α-aluminum(III) oxide (space group R-3c), pair made of a Hf-for-Al substitution and a Ca-for-Al substitution (HfAl–CaAl), charge 0, atom: O with 2 Al at 1.84 to 1.86 Å, 1 Hf at 2.06 Å and 1 Ca at 2.36 Å, 2.1 Å from the defect by r2SCAN ΔSCF (remark: such values missed their lab check) => O 1s XPS chemical shift relative to the defect-free host -0.38 eV, initial-state component of the oxygen 1s XPS chemical shift, referenced to the defect-free host -0.12 eV, ΔEB(O 1s) due to final-state effects (vs. the pristine host) -0.26 eV
hafnium zirconate (HfZrO4) (space group Pc), pair made of a La-for-Hf substitution and a C-for-O substitution (LaHf–CO), polar orthorhombic phase, Hf and Zr in alternate (001) planes, charge +1, on the O site with 2 Hf at 2.12 to 2.24 Å and 2 Zr at 2.15 to 2.26 Å, atom: O with 1 C at 1.50 Å, 2 Zr at 2.18 to 2.32 Å and 2 Hf at 2.30 to 2.76 Å, 1.5 Å from the defect by HSE06 ΔSCF on r2SCAN geometries (remark: such values missed their lab check) => oxygen 1s core-electron binding energy minus its value at the same site in the defect-free lattice 1.67 eV, ΔEB(O 1s) relative to the perfect-crystal O site average 1.92 eV
tetragonal N5Ta4 (space group I4/m), Sn solute, element-rich limits at μi = μi(pure element) or where a vacancy formation energy reaches zero, other compounds neglected by RPBE on r2SCAN geometries (remark: not checked against measurements) => Ta-rich equilibrium activation enthalpy of interstitial diffusion, with its most stable site as the zero of energy 5.22 eV, N-rich equilibrium activation enthalpy of interstitial diffusion, with its most stable site as the zero of energy 6.78 eV
bare Si(100), with buckled dimers (p(2×2)), Cl atom (in Cl3W; bonded to W) of reacted WCl5 (split into Cl3W (on Si) and 2 × Cl (on Si)), coverage 0.85 per nm² by PBEsol ΔSCF on r2SCAN+rVV10 geometries (remark: not checked against measurements; other products may be lower; less sure, as electrons probably drifted into a level that the hole pulls down) => Cl 2p3/2 core-level shift (CLS) from the line of Cl bound to H in gas-phase HCl -3.55 eV
rupture of the Si–O linkage of Si(OH)3–OSi(CH3)3 by aqueous HF accompanied by H3O⁺, as a cluster model of a silylated oxide or low-k film, 1 M pre-complexed etchant, +3 explicit H2O, associative route by ωB97M-V/SMD//B3LYP-D4 (remark: this method missed its lab check) => gas-phase electronic term ΔE‡_gas of the Gibbs energy of activation at 25 °C -66.1 kJ/mol, contribution of implicit solvation to the free energy of activation at 25 °C 50.5 kJ/mol, ZPE correction to the activation free energy at 25 °C 17.8 kJ/mol, thermal enthalpy contribution to ΔG‡ at 25 °C -4.9 kJ/mol, −TΔ‡S (25 °C) 67.7 kJ/mol
rocksalt-structured MgO/ZnO superlattice with (111) interfaces, layers alternately 2 and 2 cation planes thick, unstressed cell, SG R-3m by r2SCAN+rVV10 (remark: not checked against measurements) => O weight at the valence band maximum (VBM) 0.73, Zn weight at the valence band maximum (VBM) 0.27, normalised weight w_O at the conduction band edge 0.46, normalised weight w_Zn at the conduction band edge 0.46, normalised weight w_Mg at the conduction band edge 0.09
Ti3AlC(001)/monoclinic HfO2(001)/Ti3AlC(001), Ti atom (bonded to 1 H at 2.03 Å, 2 C at 2.10 to 2.11 Å and 2 Al at 2.80 to 2.96 Å; bonded to the added H; 4.1 Å into the electrode from the electrode's other outer plane) at interstitial H (4.1 Å into the electrode from the electrode's outer plane) in a stack by LAK ΔSCF on r2SCAN geometries (remark: atoms' shifts narrowly missed their lab check; one small model of the interface; the stack's own moments are left out) => Ti 2p CLS vs. the same atom with the defect absent -0.04 eV
surface reaction HCOOH_ads → COOH_ads + H_ads on Ru(0001) with 2.9 × 10¹⁴ cm⁻² of preadsorbed PF3, in-plane cell area 1.02 nm² by r2SCAN+rVV10//rev-vdW-DF2 (remark: not checked against measurements) => ΔE_rxn (species adsorbed separately) -0.72 eV
perovskite BaZrO3:Bi,Na (1 Bi_Ba + 1 Na_Ba per 8 f.u.), most stable of the arrangements considered, mechanically free, symmetry Pm, pseudocubic a, b, c from shortest to longest by r2SCAN+rVV10 (remark: not checked against measurements; includes local shifts around the defects) => average polar displacement of Zr along a 0.000 Å, mean polar displacement Δ_Zr along b 0.046 Å, average polar shift of Zr in the c direction 0.054 Å, ionic contribution to the polarization based on formal charges 14.8 μC/cm2
intermediate of the gas-phase protolysis Ru(CH3)Cp(CO)2 + CH3CH2OH → Ru(CH3CH2O)Cp(CO)2 + CH4, singlet, in which the incoming O or N is bound to a CO's carbon, off the path by ωB97X-D3(BJ) => H–C distance (bond formed in the reaction) 1.14 Å, Mayer bond order of the new H–C bond made by the reaction 0.82
monoclinic hafnium(IV) oxide (space group P2_1/c), pair made of a Sn-for-Hf substitution and a La-for-Hf substitution (SnHf–LaHf), lowest formation energy configuration for each q by DD-r2SCAN (remark: the pair may not be bound; not checked against measurements) => min eig(Pij), elastic dipole tensor, q = -3, EF − E_VBM = 0 (positive for expansion) 35.8 eV, P2 (principal elastic dipole components ordered P1 ≤ P2 ≤ P3, positive = expansive), q = -3, EF = E_VBM 43.9 eV, largest eigenvalue of the defect force-dipole tensor at charge -3, with the Fermi level at the valence band edge (positive when the defect expands the lattice) 51.2 eV
Cu-for-Ni substitution at the Σ5 (210)[001] symmetric tilt grain boundary in NiAl of CsCl type, solute concentration at the boundary of 1 atom/0.73 nm² by r²SCAN (remark: not checked against measurements) => ΔE_seg for the lowest-energy segregation site, bulk NiAl substitutional reference (negative = attractive) -0.31 eV
gallium mononitride (GaN), pair made of a P-for-N substitution and a Ca-for-Ga substitution (PN–CaGa), total magnetic moment 0 μB for q = +1 and 1 μB for q = 0, metastable configuration at q = +1 by DD-r2SCAN (remark: it has rearranged away from the named sites; one vibration describes it poorly; from an extrapolated curve; such barriers missed their lab check, and real ones can be far lower) => classical barrier for hole capture at charge state 0 (configuration-coordinate diagram) 0.22 eV
hydroxylated α-cristobalite SiO2(101) (single silanols, 4.9 OH/nm²), band of the rock of CH3 bonded to Si (mixed with the antisymmetric Si-C stretch of CH3 bonded to Si; the 2nd highest in wavenumber of 3 such; 2 modes per cell) at the reacting site before the step O-SiMe3* + GaMe3 → O-GaMe2* + SiMe4 (earlier: SiMe3(NMe2) binds at O-H and loses NMe2 as HNMe2), in-plane cell area of 1.6 nm² by rev-vdW-DF2 (remark: not checked against measurements) => surface-normal component of the infrared intensity per cell 0.2 km/mol
BAs (space group F-43m), interstitial Be at the B core of the 30° Shockley partial, Burgers vector 1/6⟨112⟩, line along ⟨110⟩, glide plane (111), core structure: glide set, with its core atoms paired along the line, one defect per 13.5 Å of line by HSE06 on r2SCAN geometries (remark: the same calculation in r2SCAN missed its lab check in Si) => segregation energy from the bulk (charge state +2) to the dislocation core (charge state 0), Fermi level at mid-gap, sign chosen so that positive means attraction 2.58 eV, defect–dislocation binding energy for q = 0, positive for attraction 3.63 eV
cubic cobalt monosilicide (CoSi) (space group P2_13), I at a vacancy trap on the Co sublattice, I with 6 Co and 7 Si neighbors, one Si leaving its site to form the antisite Si_Co by r²SCAN => nearest I–Co separation 2.36 Å, nearest I–Si separation 2.73 Å, I–vacancy distance (vacancy on the nearest ideal Si site) 0.14 Å
the aqueous half-reaction [TiCl3(H2O)3]⁺ + e⁻ ⇌ [TiCl3(H2O)3] by ωB97M-V/C-PCM//B3LYP-D4 with no outer waters and a literature proton hydration energy (remark: the same calculation in ωB97M-V/SMD missed its lab check) => standard reduction potential vs. SHE 1.51 V
trigonal niobium subnitride (Nb2N) (space group P-31m), migration of the O interstitial, rate-limiting transition state for 3D diffusion, O with 4 Nb and 3 N neighbors by r²SCAN => nearest O–Nb separation 1.99 Å, nearest O–N separation 2.39 Å, shortest distance from O to any Nb site of the undistorted host lattice 1.77 Å, oxygen hopping distance 1.81 Å
amorphous gallium zinc oxide with an atomic Ga:Zn ratio of 5:1, O atom (neighbours Ga at 1.84 Å (which has 3 O), Ga at 1.86 Å (4 O), Zn at 1.87 Å (4 O); 2.96 Å from the defect) at an O vacancy (charge 0; the missing O was bonded to 3 Ga; nearest metals Ga at 1.5 Å, Ga at 1.6 Å, Ga at 2.2 Å, Ga at 3.4 Å and Ga at 3.7 Å), 1 eV broadening, energies calibrated against the measured ZnO peak by r2SCAN with a full core hole (remark: not checked against measurements; a learned potential made the glass) => O K-edge XANES peak height (absolute cross section, peak 1 of 3) 1.24 Mb, X-ray absorption cross-section σ at the 2nd of 3 O K-edge peaks 1.00 Mb, absolute height of the 3rd of 3 oxygen K-edge absorption peaks 0.38 Mb
reaction Al(CH3CH(CH2)CH3)3* → Al(CH3CH(CH2)CH3)2* + CH3CH(CH2)CH3* on Al-terminated RuAl(100) precovered with 1.2 chd per nm², 1.61 nm² cell, chd: 1,3-cyclohexadiene by harmonic transition-state theory on r2SCAN+rVV10//rev-vdW-DF2 (remark: the same calculation in rev-vdW-DF2 missed its lab check on clean surfaces' barriers; the path may rise further; any barrier to entering the layer is left out; only an estimate, as no saddle converged; may be too fast, as any rise to the separated fragments isn't counted) => log10 of the unblocked reaction probability per gas-surface encounter at 300 °C (no blocking by the layer) 0.0
(111) surface of germanium with every outermost atom terminated by a single hydrogen atom, etch step (*Ge)SiF3 → *GeF + SiF2(g) (SiF2 leaving), simulation cell of 1.25 nm² by rev-vdW-DF2//r2SCAN+rVV10 (remark: r2SCAN+rVV10 missed its lab check on desorption) => energy of reaction to form the isolated products 2.68 eV, desorption energy of the gas-phase product 0.33 eV
gas-phase reaction SiH2(N(CH3)2)(OH) + H2O → SiH(N(CH3)2)(OH)2 + H2 by ωB97M-V//ωB97X-D3(BJ) => Eckart tunneling correction factor for the highest transition state at 100 °C 2.6, Eckart tunneling correction factor for the highest transition state at 200 °C 1.7, Eckart tunneling correction factor for the highest transition state at 300 °C 1.4, Eckart tunneling correction factor for the highest transition state at 400 °C 1.3
zinc monoxide (ZnO), pair made of a Li-for-Zn substitution and a Cu-for-Zn substitution (LiZn–CuZn), charge 0, spin 1, about Cs symmetry, nucleus: O with 1 Cu at 1.90 Å and 3 Zn at 2.02 to 2.04 Å, 1.9 Å from the atom with the most spin, mean of 2 alike by r2SCAN on HSE06 geometries (remark: in a test radical the isotropic part was over 25% off the all-electron value) => a_iso(¹⁷O) -25.9 MHz, anisotropic ¹⁷O hyperfine coupling constant b (A∥ = a + 2b) -15.2 MHz
amorphous phase of In-Ga-Zn-O with 2:1:3 cation stoichiometry, O atom (bonded to 2 In and 1 Zn; 2.64 Å from the defect) at interstitial H (charge -1; as a hydroxyl; nearest metals Ga at 2.3 Å, Zn at 2.6 Å, Ga at 2.6 Å, In at 2.8 Å and In at 2.8 Å) by r²SCAN (remark: such values missed their lab check; a learned potential made the glass; metals trap two of the electrons, and in HSE06 such forms are almost never as stable as charge +1; includes a lasting rearrangement of the glass) => ¹⁷O quadrupolar coupling constant C_Q 6.22 MHz, EFG asymmetry parameter η 0.39